At the SevenNet-l3i5 (machine-learned potential) level, the (010) ordered Ge$_{0.5}$Sn$_{0.5}$O$_2$ surface (Cmmm) (10.0 Å film) shows a γ$_{surf}$ of 1.00 J/m².